Mg3Pd2Zn4 (space group C2/m) / DFT (r2SCAN) / formation enthalpy -0.40 eV atom⁻¹
IrPdPt6 (space group P4/mmm) / DFT (r2SCAN) / saturation magnetisation μ_0M_s 0.23 T / spin polarization of the density of states at the Fermi level 5 %
ZrTi3Zn8 (space group P3m1) / DFT (r2SCAN) / magnetic moment 0.45 μB/atom
Cr6MnV2 (space group C2/m) / DFT (r2SCAN) / relative change in magnetic moment per unit volumetric strain, (dM/M)/(dV/V) 1.77 / bulk modulus 112 GPa
Y2MoO5 (space group Pnma) / r2SCAN+U / saturation magnetisation μ_0M_s 0.26 T
CoCs2O4Si (space group Cmc21) / r2SCAN+U / average QTAIM atomic volume of Cs 33.3 Å^3 / average QTAIM atomic volume of Co 11.5 Å^3 / average QTAIM atomic volume of Si 2.9 Å^3 / average QTAIM atomic volume of O 16.9 Å^3
NiTeV (space group P-3m1) / r2SCAN+rVV10 / bulk modulus B0 49 GPa
LaO12Ti4Zn3 (space group Im-3) / r2SCAN+U / formation enthalpy -2.87 eV atom⁻¹
Ti6SnSb (space group Amm2) / DFT (r2SCAN) / relative change in magnetic moment per unit volumetric strain, (dM/M)/(dV/V) 3.61 / bulk modulus 117 GPa
Cd2O6SbTl3 (space group C2/m) / r2SCAN with spin–orbit coupling / valence-band spin splitting Δv 0.00 meV / spin-splitting parameter α of the valence band 0.00 eV Å / conduction band spin-splitting energy 0.00 meV / spin-splitting coefficient α for conduction electrons 0.00 eV Å
Hf5In4Rh2 (space group Pbam) / DFT (r2SCAN) / Drude plasma frequency 2.66 eV / root-mean-square Fermi velocity 4.91 ×10⁵ m/s / ρ0λ product 36.2 ×10⁻¹⁶ Ω m² / smallest principal plasma frequency 0.98 eV / ωp,max 4.24 eV / electrical resistivity times electron mean free path (ρ·λ) for transport along the best axis 14.9 ×10⁻¹⁶ Ω m²
Co2NiSc6 (space group Immm) / DFT (r2SCAN) / 3d-projected local density of states at the Fermi level per eV per scandium atom 0.70 / 3d-projected local density of states at the Fermi level per eV per cobalt atom 0.45 / 3d-projected local density of states at the Fermi level per eV per nickel atom 0.23